First-principles data

compound; space group; theory; result
Ti3Mo4; I4/mmm; vdW-DF-cx; electronic density of states near the Fermi level (within about 0.2 eV) 1.081 states/eV per atom
TaMo4Se10; P1; r²SCAN+D3(BJ); largest Ta–ligand distance in the first coordination shell 2.570 angstrom